Relaxed structures from a DFT study of interstitial O near the interface of SiO2 on the polar faces of 4H-SiC

They can include metastable forms and reference structures, such as a clean host or a free molecule. Learned potentials proposed many of the starting structures, and made any amorphous part.

A periodic cell (C182H16O127Si240, charge -1, net moment 1 μB), relaxed in HSE06:
565
Lattice="10.6704 11.089 0 -11.524 11.089 0 -0.8096 0.6209 25.9901" pbc="T T T"
C 4.06 4.636 0.501
C 3.632 15.722 0.511
C 3.169 7.629 0.628
C -6.59 12.723 0.639
C 2.74 18.711 0.632
C 0.969 5.301 0.722
C -4.94 6.86 0.705
C 6.155 6.867 0.701
C -2.82 9.026 0.703
C 8.271 9.031 0.707
C -3.558 12.132 0.727
C 7.534 12.136 0.739
C 4.507 12.723 0.658
C 0.542 16.388 0.732
C 1.883 2.38 0.75
C -1.088 3.051 0.791
C -1.914 6.066 0.811
C 0.184 8.289 0.811
C -5.791 9.813 0.774
C 5.305 9.819 0.79
C -8.782 10.559 0.753
C 2.318 10.561 0.769
C -0.671 11.199 0.774
C 10.419 11.201 0.766
C 1.46 13.47 0.773
C -1.508 14.14 0.796
C -4.49 14.98 0.771
C 6.603 14.978 0.787
C -2.34 17.157 0.808
C -0.248 19.377 0.806
Si 2.752 5.856 1.168
Si -7.9 13.987 1.226
Si 3.2 13.987 1.246
Si 2.323 16.94 1.18
Si -6.22 8.084 1.333
Si 4.876 8.087 1.338
Si -4.061 10.322 1.267
Si 7.033 10.327 1.281
Si -4.925 13.264 1.342
Si -5.786 16.221 1.288
Si 5.308 16.218 1.302
Si 1.464 19.907 1.344
Si 0.603 3.578 1.38
Si -2.362 4.319 1.399
Si -0.226 6.583 1.442
Si -3.243 7.32 1.355
Si 1.895 8.819 1.352
Si -1.114 9.498 1.385
Si -7.063 11.041 1.352
Si 4.034 11.043 1.373
Si -10.07 11.75 1.373
Si 1.033 11.75 1.393
Si 6.169 13.265 1.363
Si 0.18 14.668 1.398
Si -2.787 15.41 1.392
Si -0.655 17.673 1.444
Si -3.672 18.411 1.354
Si -1.545 20.589 1.383
Si -1.891 12.451 1.502
Si 9.204 12.454 1.504
C 2.75 5.851 3.109
C -7.907 13.99 3.143
C 2.323 16.931 3.128
C 0.61 3.607 3.249
C -3.221 7.318 3.235
C -6.217 8.068 3.21
C 4.877 8.073 3.219
C 1.906 8.807 3.236
C -4.058 10.308 3.177
C 7.034 10.312 3.196
C -7.062 11.032 3.223
C 4.035 11.036 3.248
C -10.063 11.755 3.244
C -4.925 13.239 3.219
C 6.167 13.239 3.244
C 3.194 13.987 3.169
C -5.795 16.207 3.179
C 5.3 16.199 3.199
C -3.649 18.409 3.235
C 1.474 19.893 3.225
C -2.364 4.356 3.267
C -0.222 6.571 3.291
C -1.097 9.52 3.263
C 1.043 11.756 3.268
C -1.918 12.473 3.33
C 9.174 12.476 3.336
C 0.192 14.698 3.271
C -2.788 15.45 3.258
C -0.649 17.661 3.294
C -1.526 20.61 3.261
Si 2.329 4.137 3.792
Si 4.448 6.339 3.82
Si -4.506 8.573 3.834
Si 6.591 8.571 3.84
Si -5.348 11.513 3.84
Si -8.346 12.263 3.83
Si -6.211 14.482 3.817
Si 4.883 14.476 3.849
Si 1.914 15.215 3.828
Si 4.021 17.43 3.826
Si 0.212 1.895 3.919
Si -0.654 4.843 3.893
Si -3.661 5.594 3.859
Si 1.497 7.073 3.852
Si -1.516 7.803 3.892
Si -7.493 9.3 3.851
Si 3.607 9.306 3.871
Si 0.619 10.025 3.886
Si -2.373 10.749 3.9
Si 8.726 10.75 3.904
Si 5.745 11.517 3.868
Si 2.758 12.267 3.864
Si -0.217 12.984 3.927
Si -3.219 13.723 3.879
Si 7.872 13.721 3.896
Si -1.081 15.933 3.898
Si -4.089 16.683 3.854
Si 1.069 18.162 3.854
Si -1.944 18.894 3.893
Si 0.192 21.117 3.879
C 2.319 4.15 5.674
C -3.656 5.595 5.747
C 4.453 6.341 5.724
C 1.492 7.077 5.744
C -4.507 8.565 5.732
C 6.59 8.563 5.737
C -7.492 9.291 5.728
C -5.342 11.495 5.716
C -8.353 12.257 5.712
C -3.215 13.723 5.744
C -6.208 14.481 5.697
C 4.887 14.468 5.746
C 1.917 15.214 5.736
C -4.084 16.683 5.745
C 4.027 17.431 5.726
C 1.066 18.162 5.747
C 0.204 1.898 5.792
C -0.658 4.85 5.768
C -1.513 7.807 5.771
C 3.609 9.303 5.762
C 0.622 10.029 5.777
C -2.373 10.754 5.778
C 8.726 10.754 5.781
C 5.745 11.504 5.756
C 2.759 12.261 5.762
C -0.224 12.985 5.797
C 7.871 13.72 5.773
C -1.082 15.939 5.773
C -1.94 18.897 5.772
C 0.196 21.12 5.772
Si -7.058 11.025 6.335
Si -4.939 13.225 6.325
Si -7.931 14.001 6.284
Si 0.642 3.632 6.374
Si -2.369 4.361 6.375
Si 2.76 5.842 6.375
Si -0.215 6.578 6.37
Si -3.235 7.329 6.363
Si -6.213 8.069 6.366
Si 4.885 8.061 6.372
Si -9.185 8.802 6.386
Si 1.908 8.797 6.391
Si -1.087 9.533 6.401
Si -4.084 10.279 6.392
Si 7.018 10.275 6.397
Si 4.039 11.024 6.392
Si -10.032 11.76 6.399
Si 1.054 11.757 6.406
Si -1.947 12.484 6.384
Si 9.158 12.485 6.388
Si 6.161 13.225 6.379
Si 3.187 13.981 6.388
Si 0.212 14.717 6.382
Si -2.8 15.446 6.373
Si -5.797 16.19 6.357
Si 5.302 16.201 6.361
Si 2.337 16.934 6.383
Si -0.643 17.668 6.374
Si -3.659 18.412 6.365
Si -1.508 20.621 6.401
C -7.979 14.042 8.112
C -0.21 6.582 8.245
C -3.234 7.335 8.237
C -7.064 10.973 8.205
C -4.895 13.221 8.185
C -5.8 16.186 8.25
C 5.301 16.199 8.242
C -0.638 17.671 8.249
C -3.663 18.419 8.241
C 0.644 3.63 8.255
C -2.367 4.359 8.251
C 2.76 5.846 8.276
C -6.206 8.064 8.262
C 4.89 8.059 8.267
C -9.186 8.803 8.278
C 1.909 8.799 8.281
C -1.085 9.535 8.283
C -4.084 10.285 8.291
C 7.018 10.278 8.287
C 4.039 11.018 8.286
C -10.028 11.765 8.298
C 1.057 11.759 8.293
C -1.945 12.477 8.257
C 9.157 12.479 8.259
C 6.158 13.213 8.26
C 3.19 13.974 8.284
C 0.219 14.716 8.259
C -2.797 15.444 8.252
C 2.335 16.933 8.279
C -1.507 20.627 8.284
Si -6.666 12.762 8.471
Si -1.05 3.107 8.844
Si -1.933 6.118 8.822
Si -1.489 14.192 8.847
Si -4.536 14.921 8.841
Si 6.567 14.947 8.833
Si -2.362 17.197 8.822
Si 1.059 5.342 8.908
Si -4.932 6.833 8.882
Si -7.904 7.575 8.912
Si 3.19 7.561 8.912
Si 0.198 8.301 8.899
Si -2.802 9.051 8.902
Si -5.801 9.795 8.917
Si 5.313 9.778 8.919
Si -8.735 10.53 8.915
Si 2.335 10.522 8.914
Si -11.745 11.271 8.909
Si -0.663 11.267 8.902
Si -3.658 12.021 8.916
Si 7.456 12.005 8.913
Si 4.46 12.739 8.936
Si -9.582 13.51 8.916
Si 1.485 13.49 8.921
Si -7.507 15.669 8.907
Si 3.609 15.698 8.913
Si 0.628 16.436 8.907
Si -5.361 17.906 8.891
Si -0.221 19.392 8.896
Si -3.222 20.133 8.902
O -6.995 13.041 10.026
C -1.036 3.093 10.708
C -1.932 6.121 10.671
C -1.469 14.18 10.71
C -4.551 14.908 10.705
C 6.561 14.934 10.683
C -2.361 17.2 10.674
C 1.053 5.342 10.822
C -4.929 6.828 10.782
C -7.9 7.567 10.821
C 3.195 7.561 10.822
C 0.196 8.295 10.79
C -2.802 9.048 10.8
C -5.792 9.789 10.839
C 5.314 9.778 10.824
C -8.741 10.534 10.82
C 2.333 10.522 10.801
C -11.749 11.276 10.804
C -0.663 11.273 10.797
C -3.647 12.018 10.842
C 7.459 12.009 10.823
C 1.485 13.498 10.826
C -7.493 15.674 10.847
C 3.615 15.696 10.819
C 0.629 16.431 10.816
C -5.357 17.906 10.79
C -0.225 19.386 10.789
C -3.222 20.13 10.796
C 4.458 12.737 10.864
C -9.592 13.509 10.856
Si -2.359 4.353 11.086
Si -2.797 15.432 11.1
C -6.623 12.723 11.336
Si -1.5 1.424 11.449
Si -5.322 5.091 11.382
Si -0.255 6.561 11.395
Si -3.213 7.3 11.383
Si -9.192 8.803 11.421
Si 1.9 8.796 11.414
Si -1.082 9.543 11.392
Si -4.079 10.284 11.447
Si 7.025 10.276 11.435
Si -10.031 11.774 11.419
Si 1.05 11.763 11.402
Si 6.185 13.25 11.444
Si -5.76 16.164 11.401
Si 2.341 16.932 11.447
Si -0.681 17.65 11.39
Si -3.64 18.382 11.384
Si -1.502 20.633 11.391
Si 0.611 3.621 11.464
Si 2.765 5.836 11.463
Si -6.194 8.057 11.464
Si 4.904 8.052 11.461
Si 4.027 10.995 11.475
Si -1.93 12.513 11.454
Si 3.178 13.989 11.493
Si 0.18 14.71 11.45
Si -7.075 10.937 11.621
Si -4.857 13.26 11.593
Si -7.946 14.017 11.668
C -2.357 4.337 12.81
C -2.784 15.416 12.828
C -5.278 5.077 13.264
C -0.285 6.532 13.297
C -3.195 7.267 13.28
C -9.215 8.791 13.303
C 1.88 8.8 13.288
C -1.078 9.557 13.264
C -4.074 10.277 13.341
C 7.023 10.277 13.325
C -10.036 11.769 13.286
C 1.055 11.767 13.26
C -5.705 16.164 13.292
C -0.707 17.622 13.29
C -3.619 18.355 13.281
C -1.503 20.646 13.262
C -1.511 1.45 13.429
C 0.558 3.629 13.426
C 2.777 5.862 13.376
C -6.178 8.047 13.414
C 4.92 8.052 13.405
C 4.025 10.979 13.399
C -1.931 12.54 13.438
C 6.198 13.263 13.377
C 0.143 14.716 13.403
C 2.36 16.943 13.352
C -7.08 10.943 13.518
C -4.864 13.27 13.508
C 3.16 14.008 13.457
C -7.974 14.049 13.615
Si -0.906 4.793 13.844
Si -3.459 5.434 13.784
Si -1.501 7.813 13.843
Si -1.319 15.888 13.839
Si -3.878 16.524 13.799
Si -1.924 18.902 13.84
Si -2.739 2.88 13.867
Si -6.541 6.29 13.918
Si 4.55 6.298 13.931
Si 1.418 7.08 13.896
Si -10.477 10.043 13.889
Si 0.621 10.048 13.879
Si -2.361 10.773 13.933
Si 8.732 10.772 13.924
Si -3.139 13.977 13.93
Si 0.997 18.155 13.892
Si 0.224 1.872 14.001
Si -4.432 8.52 13.96
Si 6.666 8.522 13.954
Si 3.557 9.215 14.027
Si -5.341 11.501 14.029
Si 5.747 11.516 13.96
Si -8.366 12.237 14.03
Si 2.739 12.235 13.955
Si -0.194 12.963 13.986
Si -6.17 14.514 14.036
Si 4.926 14.5 13.952
Si 1.824 15.282 14.033
Si 2.218 4.218 14.107
Si -7.545 9.19 14.081
C -2.383 4.406 15.127
C -2.763 15.52 15.148
H 1.253 7.172 15.342
H 0.842 18.208 15.342
O -6.317 6.147 15.55
O -1.559 7.94 15.475
O -10.444 10.198 15.538
O 0.671 10.22 15.525
O -1.982 19.03 15.472
O 4.776 6.182 15.565
O -4.107 8.553 15.593
O 6.993 8.557 15.587
O 3.323 8.949 15.648
O -2.358 10.506 15.565
O 8.735 10.508 15.557
O -5.446 11.476 15.643
O 5.64 11.533 15.58
O 2.53 12.117 15.586
O 0.006 12.754 15.649
O 5.088 14.709 15.585
O 0.411 1.645 15.666
O 1.897 4.546 15.704
O -7.79 8.888 15.686
O -8.59 12.093 15.655
O -5.975 14.757 15.659
O 1.57 15.567 15.652
Si -2.613 8.996 16.123
Si -3.036 20.086 16.119
H -2.403 4.447 16.212
Si -10.025 11.612 16.241
Si 1.104 11.64 16.21
H -2.763 15.579 16.232
Si 4.752 15.99 16.513
Si -6.36 16.042 16.555
H -0.712 1.767 17.083
Si 2.36 5.172 17.126
O 2.415 6.784 17.117
Si -8.032 8.219 17.149
Si 3.069 8.268 17.11
Si 5.785 11.844 17.141
H -1.125 12.874 17.084
Si 1.97 16.201 17.094
O 2.006 17.814 17.128
Si -5.303 11.828 17.192
O -4.076 12.86 17.346
O 7.015 12.868 17.33
O 3.45 15.637 17.403
O -7.683 15.684 17.409
O -4.837 5.272 17.651
O -2.364 8.938 17.693
O 4.452 12.56 17.738
O -5.297 16.419 17.706
O -2.781 20.028 17.69
O -6.573 8.181 17.831
O 4.526 8.197 17.79
O -9.913 11.468 17.843
O 1.216 11.513 17.814
O -6.639 12.555 17.766
O -1.087 1.557 17.948
O -5.035 10.41 17.936
O 6.053 10.417 17.872
O -1.502 12.665 17.948
O -9.028 9.078 18.096
O 2.087 9.131 18.064
O 1.072 15.645 18.32
O 1.488 4.624 18.372
Si 8.172 13.249 18.388
Si -2.916 13.257 18.392
O -2.394 3.781 18.519
O -2.832 14.879 18.52
Si 5.561 9.078 18.641
O -2.16 6.481 18.718
Si -5.536 9.063 18.683
O -2.598 17.572 18.726
Si -2.718 7.988 18.943
Si 1.473 10.346 18.935
Si -3.152 19.082 18.939
Si -9.636 10.304 18.958
O -4.327 8.069 19.078
Si 4.123 13.306 19.14
O -4.76 19.172 19.05
Si -5.232 5.038 19.244
Si -6.989 13.312 19.156
O -8.551 13.701 19.276
O 2.562 13.685 19.292
Si -5.671 16.14 19.294
O -6.067 14.585 19.432
O 5.047 14.575 19.419
Si -2.415 5.075 19.492
Si -2.847 16.166 19.502
Si 1.875 3.718 19.67
H -6.283 5.935 19.714
O 0.065 10.036 19.652
Si 1.452 14.789 19.654
O -0.372 21.089 19.678
O 7.745 12.547 19.782
O -3.34 12.556 19.787
H -6.716 17.026 19.798
O -6.262 9.542 20.029
O 4.837 9.554 19.99
O -3.892 5.232 20.133
O 0.521 3.011 20.204
O -8.605 10.659 20.178
O 2.5 10.685 20.163
O 0.098 14.09 20.199
O -4.316 16.316 20.164
O -2.046 8.6 20.261
O 4.544 12.249 20.277
O -6.587 12.254 20.299
O -2.5 19.688 20.272
O -1.326 4.854 20.656
Si -7.058 10.767 20.691
Si 4.05 10.773 20.67
O -1.743 15.94 20.651
Si -1.004 9.696 20.814
Si -1.451 20.772 20.833
O 2.436 4.647 20.901
O 2.002 15.748 20.869
Si -0.525 3.603 21.302
O -1.847 10.98 21.316
O 9.239 10.979 21.323
Si -2.847 12.256 21.287
Si 8.239 12.255 21.284
Si -0.942 14.688 21.299
O -1.566 2.463 21.738
O -1.983 13.552 21.746
O 1.048 6.695 21.764
O 0.628 17.787 21.761
O -0.233 9.016 22.064
O -0.684 20.094 22.087
Si 1.648 5.247 22.189
O -6.588 10.693 22.239
O 4.513 10.687 22.22
O -4.175 12.025 22.203
O 6.914 12.03 22.206
Si 1.231 16.336 22.174
O 0.402 4.222 22.498
O -0.01 15.309 22.489
Si 0.194 7.638 22.764
Si -0.234 18.715 22.769
Si -5.47 11.537 23.071
Si 5.618 11.531 23.068
O -1.128 6.799 23.22
O -1.55 17.866 23.218
O 2.524 5.51 23.52
O 2.114 16.585 23.505
O -6.285 12.678 23.84
O 4.791 12.66 23.842
O 1.147 7.93 24.044
O -2.268 4.463 24.118
O -2.688 15.546 24.121
O 0.719 18.995 24.05
O -7.425 14.792 24.221
O 3.692 14.79 24.24
O -1.35 2.033 24.329
O -6.022 5.995 24.319
O -7.165 8.183 24.282
O 3.933 8.189 24.275
O -4.426 8.252 24.291
O -8.731 10.107 24.334
O 2.385 10.124 24.346
O -2.385 10.381 24.349
O -4.926 10.658 24.297
O 6.162 10.653 24.296
O 0.003 11.244 24.348
O -11.103 11.259 24.338
O -1.751 13.122 24.337
O -6.452 17.087 24.314
O -4.85 19.34 24.291
O -2.818 21.468 24.348
O -8.889 12.66 24.36
O 2.198 12.677 24.383
Si -1.511 5.879 24.486
Si -1.932 16.961 24.492
Si -7.848 16.267 24.614
Si 3.253 16.264 24.617
Si -5.78 7.516 24.832
Si 5.315 7.519 24.828
Si -8.661 8.558 24.776
Si 2.441 8.57 24.773
Si -3.78 9.675 24.843
Si 7.311 9.676 24.845
Si -7.446 13.297 24.751
Si 3.651 13.295 24.767
Si -9.602 11.32 24.905
Si 1.5 11.325 24.921
Si -1.46 11.628 24.905
Si 9.626 11.631 24.899
Si -2.308 3.123 25.063
Si -2.717 14.209 25.066
O -0.102 5.672 25.3
O -4.063 13.226 25.344
O -0.526 16.754 25.311
O -2.55 6.761 25.368
O 7.013 13.234 25.352
O -2.97 17.853 25.366
H 0.989 3.01 25.647
H -0.644 8.866 25.707
H -6.629 10.438 25.672
H 4.464 10.452 25.688
H 0.568 14.099 25.669
H -5.263 15.593 25.668
H 5.823 15.585 25.683
H -1.083 19.951 25.703
